* a-InGaZnO4, Zn atom (bonded to 5 O; 2.96 Å from the defect) at interstitial H (charge +1; as a hydroxyl; nearest metals Zn at 2.3 Å, In at 2.5 Å, In at 2.6 Å, Ga at 2.8 Å and Zn at 3.0 Å): LAK on r2SCAN geometries (remark: such values missed their lab check; a learned potential made the glass) ⁶⁷Zn quadrupolar coupling constant C_Q -23.3 MHz
* GaN, magnesium substitutional on gallium neighboring an oxygen substitutional on nitrogen (Mg_Ga–O_N), global-minimum configuration found for each charge state: r²SCAN (remark: not checked against measurements) relaxation volume in charge state 0 2.4 Å^3, rate of change of formation energy with (001) in-plane biaxial tensile strain at charge 0 -59 meV/%, dE_f/dε for uniaxial stress ∥ [100] (ε > 0 in tension, q = 0, min. over orientations) -20 meV/%, strain derivative of the defect formation energy for uniaxial stress along [100] (tensile strain positive), charge state 0, maximum over defect orientations -19 meV/%